Computed values

When interstitial hydrogen near the interfaces of SiO₂ with the two polar faces of 4H-SiC (model 3) (depth 2.4 Å in the amorphous SiO₂ from interface 2 with the C-face (0001̄) 4H-SiC, bonds to 1 O when charged +1, to 1 O when charged -1) is calculated with HISS (remark: one site in one model; shallow levels aren't counted; includes a wider rearrangement of the stack; its rebonding leaves an atom further out short of a bond; involves a charge that breaks a bond of the interface's own; the H stays a proton, with its electrons on the stack's own atoms; its depth differs with its charge), the lowest-formation-energy charge state with the Fermi level at the valence band edge of 4H-SiC is 1 e and the stable defect charge in the n-type limit (EF = E_CBM) of 4H-SiC is -1 e.